Calculated properties

HF-mediated Ga–As bond scission in the GaAs model cluster Ga(OH)$_2$(H$_2$O)-AsH$_2$ in water (pathway with the entering group first bound to the metal, at 1 M etchant with 2 more explicit waters) was studied in LC-ωPBE-D3(BJ)/SMD//B3LYP-D4 (remark: this method missed its lab check; the metal has fewer neighbors than in many solids, so may react far more easily than its film; the metal may hold too few waters; ωB97M-V's barriers on metals are below measured ones), where its overall free-energy barrier ΔG‡ (25 °C, largest climb from the reactants or any earlier minimum) equals 61.8 kJ/mol and its log10(k$_{Eyring}$/s⁻¹) per bond at 25 °C with 1 mol/L etchant equals 2.0.
the combined attack of HF and H$_3$O⁺ on a SiH(OH)$_2$-GeH$_3$ cluster representing SiGe with Si–Ge bond rupture in aqueous medium (1 M pre-complexed etchant, +3 explicit H2O, associative route) was studied in PBE0-D3(BJ)/SMD//B3LYP-D4 (remark: this method missed its lab check; ωB97M-V's barriers for Ge and SiGe are far above those from measured etch rates), where its overall free-energy barrier ΔG‡ (25 °C, largest climb from the reactants or any earlier minimum) equals 79.3 kJ/mol and its decadic logarithm of the Eyring–Polanyi rate per bond in s⁻¹ at 25 °C with the pre-formed etchant complex at 1 mol dm⁻³ equals -1.1.
Within ωB97M-V/C-PCM//B3LYP-D4, hydrolytic Zr–N bond cleavage with H$_3$O⁺ in acidic aqueous solution (oxidised zirconium nitride surface modelled as a ZrF$_3$-NH$_2$ cluster) (3 additional explicit water molecules, 1 M etchant, hydrolysis) (remark: this method missed its lab check; the metal has fewer neighbors than in many solids, so may react far more easily than its film; the metal may hold too few waters; ωB97M-V's barriers on metals are below measured ones) is found to have an overall free-energy barrier ΔG‡ (25 °C, largest climb from the reactants or any earlier minimum) of 37.9 kJ/mol and a log10(k$_{Eyring}$/s⁻¹) per bond at 25 °C with 1 mol/L etchant of 6.2.
Within PBE0-D3(BJ)/SMD//B3LYP-D4, the splitting in aqueous solution, by the F⁻ anion with the NH$_4$⁺ cation, of the Si–N bond in the Si(NH$_2$)(OH)$_2$-NHSiH$_3$ cluster used to model silicon nitride (1 M pre-complexed etchant, +3 explicit H2O, associative route) (remark: this method missed its lab check; probably overstates the barrier, as another protonated group would leave first; ωB97M-V's Si-N barriers are far below those from measured etch rates) is found to have a Gibbs free energy barrier at 25 °C (largest rise from the reactants or any preceding minimum, including off-path minima) of 53.0 kJ/mol and a decadic logarithm of the Eyring–Polanyi rate per bond in s⁻¹ at 25 °C with the pre-formed etchant complex at 1 mol dm⁻³ of 3.5.
Si–N bond cleavage by aqueous HF$_2$⁻ in the silicon nitride cluster model Si(OH)$_3$-NHSiH$_3$ (no additional explicit waters, 1 M etchant, associative pathway) was studied in ωB97M-V/SMD//B3LYP-D4 (remark: this method missed its lab check; with so few waters the barrier may be far off; ωB97M-V's Si-N barriers are far below those from measured etch rates), where its overall free-energy barrier ΔG‡ (25 °C, largest climb from the reactants or any earlier minimum) equals 41.3 kJ/mol, its log10(k$_{Eyring}$/s⁻¹) per bond at 25 °C with 1 mol/L etchant equals 5.6 and its log k$_2$ (Eyring, per bond, k$_2$ in M⁻¹ s⁻¹, 25 °C, infinite dilution) equals 6.4.
Within LC-ωPBE-D3(BJ)/SMD//B3LYP-D4, hydrolysis of the In–O bond in the In$_2$O$_3$ cluster model In(OH)F(H$_2$O)-OIn(OH)$_2$(H$_2$O) by H2O in aqueous solution (+3 explicit H2O, pure H2O, hydrolysis) (remark: this method missed its lab check; the metal has fewer neighbors than in many solids, so may react far more easily than its film; the metal may hold too few waters; ωB97M-V's barriers on metals are below measured ones; forms with a further bridge, which can be much lower, were left out) is found to have an overall free-energy barrier ΔG‡ (25 °C, largest climb from the reactants or any earlier minimum) of 33.9 kJ/mol and a log10(k$_{Eyring}$/s⁻¹) per bond at 25 °C in pure water of 6.8.
Within r2SCAN-D4/SMD//B3LYP-D4, the H$_3$PO$_4$-induced splitting of the Si–N bond in a water-solvated silicon nitride cluster (Si(NHSiH$_3$)(NH$_2$)$_2$-NH$_2$) (associative pathway, 3 additional explicit waters, etchant concentration 1 mol/L) (remark: this method missed its lab check; ωB97M-V's Si-N barriers are far below those from measured etch rates) is found to have a Gibbs free energy barrier at 25 °C (largest rise from the reactants or any preceding minimum, including off-path minima) of 38.3 kJ/mol.
the aqueous cleavage of the Si-N bond of Si(SiH3)3-NHSiH3 (a cluster model of silicon-rich nitride) by water (associative pathway in pure water, 3 extra explicit H2O) was studied in ωB97M-V/SMD//B3LYP-D4 (remark: this method missed its lab check; ωB97M-V's Si-N barriers are far below those from measured etch rates), where its overall free-energy barrier ΔG‡ (25 °C, largest climb from the reactants or any earlier minimum) equals 102.3 kJ/mol and its log10(k$_{Eyring}$/s⁻¹) per bond at 25 °C in pure water equals -5.1.